Simulation summary

## gaseous TeMe(OSiMe3)⁻, doublet, anion of: methyl(trimethylsiloxo)tellurium
ωB97X-D3(BJ) results
Te-C distance (center to ligand): 2.130 Å
Te-O distance: 2.482 Å
C-Te-O angle: 78 degrees